Simulation summary

We ran PET-OMat-S (machine-learned potential) on La4PtNi3 [#25] and found that its heat of formation is -0.53 eV per atom.
When MgZnFe2Pd12 [#139] is calculated with SevenNet-l3i5 (machine-learned potential), the heat of formation is -0.26 eV per atom.
We ran r2SCAN meta-GGA on CaSnCd2O4 [#25] and found that its heat of formation is -1.66 eV per atom.
When Ge3ZnO4 [#6] is calculated with DFT-LDA, the heat of formation is -1.40 eV per atom.
When KScRu2O6 [#44] is calculated with BEEF-vdW (remark: doubtful: it includes the strain energy of another functional's geometry), the heat of formation is -1.61 eV per atom.
When SrZn2As2 [#139] is calculated with r2SCAN meta-GGA, the heat of formation is -0.74 eV per atom.
We ran HSE06 hybrid DFT on LaMn3Ge2 [#194] (remark: doubtful: it includes the strain energy of another functional's geometry) and found that its heat of formation is -0.03 eV per atom.
We ran HSE06 hybrid DFT on BeCd2SeTe2 [#119] and found that its heat of formation is -0.57 eV per atom.
When Ca5Pd4Ag [#123] is calculated with r2SCAN meta-GGA, the heat of formation is -0.60 eV per atom.
We ran r²SCAN+D3(BJ) on BiSb3SeTe5 [#6] and found that its heat of formation is -0.19 eV per atom.
We ran DFT (PBEsol) on Hf2Fe2Ir4Co3NiGa4 [#42] and found that its heat of formation is -0.46 eV per atom.
We ran DFT (PBEsol) on Pd2NiSiGe3 [Cm] and found that its heat of formation is -0.32 eV per atom.
We ran optB88-vdW on Li2O (lithia) [#136] and found that its heat of formation is -2.03 eV per atom. As measured, Li2O (anti-CaF2 type, Fm-3m) has a formation enthalpy of -599.1 kJ/mol.
We ran DFT-LDA on IrRuO4 [#14] (remark: doubtful: it includes the strain energy of another functional's geometry) and found that its heat of formation is -1.36 eV per atom.
When Cd5S2Se3 [#5] is calculated with r²SCAN+rVV10, the heat of formation is -0.77 eV per atom.
We ran r²SCAN+D3(BJ) on TaNb2VS10 [Pm] and found that its heat of formation is -0.83 eV per atom.
When Ba2CuAuAs2 [#12] is calculated with DFT (PBEsol), the heat of formation is -0.84 eV per atom.
When Ca3Bi3As2PSe2S [#1] is calculated with MACE-MPA-0 (machine-learned potential), the heat of formation is -0.86 eV per atom.
When Sr3Zn2Sn2 [#71] is calculated with r2SCAN meta-GGA, the heat of formation is -0.60 eV per atom.
We ran HSE06 hybrid DFT on CdZnO2 [Pna21] and found that its heat of formation is -1.28 eV per atom.
We ran rev-vdW-DF2 on ZrMoTe4 [#8] (remark: doubtful: it includes the strain energy of another functional's geometry) and found that its heat of formation is -0.43 eV per atom.
When ZrPtGe [#186] is calculated with HSE06 hybrid DFT (remark: doubtful: it includes the strain energy of another functional's geometry), the heat of formation is -1.14 eV per atom.
When LaAg2Zn [#166] is calculated with rev-vdW-DF2 (remark: doubtful: it includes the strain energy of another functional's geometry), the heat of formation is -0.23 eV per atom.
When In3P2Sb [#36] is calculated with DFT (PBEsol), the heat of formation is -0.13 eV per atom.